OsAl (Pm-3m), Br trapped at a vacancy of Os, Br next to 8 Al and 6 Os, including the vacancy's formation, Br taken from HBr with release of H2, removed Os referred to the pure element | DFT (r2SCAN) (remark: not checked against measurements) | solution energy (without zero-point energy) 4.27 eV | solution energy (with zero-point energy) 4.26 eV
Ti3SiC2 (P63/mmc), Zn on C's site | optB86b-vdW on r2SCAN geometries (remark: not checked against measurements) | solution energy (against bulk Zn and diamond) 4.83 eV
molybdenum monophosphide (MoP) (P-6m2), rhenium incorporated on the molybdenum sublattice | RPBE on r2SCAN geometries (remark: not checked against measurements) | solution energy (against bulk Re and bulk Mo) 0.86 eV
gold (Au) (Fm-3m), substitutional nickel | RPBE on r2SCAN geometries (remark: not checked against measurements) | solution energy (against bulk Ni) 0.36 eV
molybdenum hemicarbide (Mo₂C) (Pbcn), chlorine trapped by the molybdenum vacancy, V_Mo-trapped Cl, 3 Mo/4 C coordination, host C relaxed away from lattice sites, V_Mo formation counted, referenced to Cl₂(g) and pure Mo | r2SCAN+rVV10 on rescaled r2SCAN geometries (remark: not checked against measurements) | solution energy (without zero-point energy) 3.27 eV | solution energy (with zero-point energy from r2SCAN) 3.31 eV
single interstitial Rh atom in a-Na₂Si₂O₅, for q = 0, averaged over cells with only the lowest-energy site of each counted | r2SCAN+rVV10 on r2SCAN geometries (remark: not checked against measurements; a learned potential made the glass) | solution energy (against bulk Rh) 3.12 eV | solution energy (against a free Rh atom) -2.66 eV
dinickel silicide (Ni₂Si) (Pnma), bismuth incorporated on the nickel sublattice, most favorable crystallographically distinct site | RPBE on r2SCAN geometries (remark: not checked against measurements) | solution energy (against bulk Bi and bulk Ni) 5.20 eV
cobalt disilicide (CoSi₂) (Fm-3m), iron incorporated on the cobalt sublattice | DFT (r2SCAN) (remark: not checked against measurements) | solution energy (against bulk Fe and bulk Co) 1.04 eV
vanadium(IV) carbide (VC) (Fm-3m), oxygen trapped by the carbon vacancy, O coordinated by 6 V, vacancy formation energy included, O referenced to O₂ gas and removed C to elemental C | DFT (r2SCAN) (remark: not checked against measurements; run without spin, though r2SCAN would give the crystal moments) | solution energy (without zero-point energy) -3.39 eV | solution energy (with zero-point energy) -3.38 eV
Nb₄N₃ (I4/mmm), nickel incorporated on the nitrogen sublattice, most favorable crystallographically distinct site | PBEsol on r2SCAN geometries (remark: not checked against measurements) | solution energy (against bulk Ni and N2) 5.04 eV
non-crystalline La₂Si₂O₇, one Ar atom, most stable site in a single supercell, center 2.22 Å from the nearest unperturbed host atom, shortest guest–host distance d(Ar–O) = 2.84 Å | r2SCAN+rVV10 (remark: not checked against measurements; a learned potential made the glass; bonds of the glass change) | solution energy (from the free gas, negative if bound) 0.37 eV | zero-point correction to the solution energy 0.02 eV
Ta₂AlC (P6₃/mmc), nitrogen trapped by the tantalum vacancy, N coordinated by 3 Al and 1 Ta, vacancy formation energy included, N from NH₃ releasing H₂, removed Ta referenced to elemental Ta | r2SCAN+rVV10 on rescaled r2SCAN geometries (remark: not checked against measurements; a site further from the vacancy may bind it more) | solution energy (without zero-point energy) 3.46 eV | solution energy (with zero-point energy from r2SCAN) 3.05 eV
single interstitial Ta atom in a-Si₂N₂O, charge +2, Fermi level at the gap centre, ⟨lowest-energy site⟩ averaged over the simulation cells | DFT (r2SCAN) (remark: not checked against measurements; a learned potential made the glass; the guest binds to a flaw of the glass in some cells) | solution energy (against bulk Ta) 3.03 eV | solution energy (against a free Ta atom) -4.89 eV
single interstitial In atom in a-La₂Si₂O₇, for q = 0, averaged over cells with only the lowest-energy site of each counted | DD-PBE0 on r2SCAN geometries (remark: not checked against measurements; a learned potential made the glass) | solution energy (against a free In atom) 0.12 eV
extra yttrium atom in organosilicate glass (SiCOH) in which every Si bears one methyl group, for q = 0, averaged over cells with only the lowest-energy site of each counted | r2SCAN+rVV10 on r2SCAN geometries (remark: not checked against measurements; the glass is a bond-switching model) | solution energy (against bulk Y) 0.74 eV | solution energy (against a free Y atom) -3.59 eV
niobium subnitride (Nb₂N) (P-31m), gallium incorporated on the nitrogen sublattice, most favorable crystallographically distinct site | RPBE on r2SCAN geometries (remark: not checked against measurements) | solution energy (against bulk Ga and N2) 5.34 eV
an extra Na atom in amorphous Mo2C, relaxed from the largest voids, mean over sites | PBEsol on r2SCAN geometries (remark: not checked against measurements; a learned potential made the glass) | solution energy (against bulk Na) 3.01 eV
rhodium aluminide (RhAl) (Pm-3m), cadmium incorporated on the aluminum sublattice | DFT (r2SCAN) (remark: not checked against measurements) | solution energy (against bulk Cd and bulk Al) 2.09 eV
single interstitial Y atom in a-ZrB₂, starting positions at the largest voids, after relaxation, mean over sites | PBEsol on r2SCAN geometries (remark: not checked against measurements; a learned potential made the glass; the glass settled further at some sites) | solution energy (against bulk Y) 1.28 eV
dimolybdenum nitride (Mo₂N) (I4₁/amd), chromium incorporated on the molybdenum sublattice | DFT (r2SCAN) (remark: not checked against measurements; the host's order may not be its lowest; the perfect host can distort, which makes this less sure; the ideal crystal is unstable in this method; may not be converged with the cell's size) | solution energy (against bulk Cr and bulk Mo) -0.52 eV
WSi2 (I4/mmm), interstitial F, most stable site, F next to 1 Si and 1 W, F taken from F2 gas | DFT (r2SCAN) (remark: not checked against measurements) | solution energy (without zero-point energy) 2.83 eV | solution energy (with zero-point energy) 2.87 eV
tungsten monocarbide (WC) (P-6m2), bismuth incorporated on the carbon sublattice | DFT (r2SCAN) (remark: not checked against measurements) | solution energy (against bulk Bi and diamond) 11.84 eV
Re (P63/mmc), Ga on Re's site | optB86b-vdW on r2SCAN geometries (remark: not checked against measurements) | solution energy (against bulk Ga) 0.45 eV
titanium monosilicide (TiSi) (Pnma), palladium incorporated on the silicon sublattice, element-rich limits at μi = μi(pure element) or where a vacancy formation energy reaches zero, other compounds neglected | optB86b-vdW on r2SCAN geometries (remark: not checked against measurements) | solution energy (Ti-rich, Pd from bulk Pd) -0.40 eV | solution energy (Si-rich, Pd from bulk Pd) 1.15 eV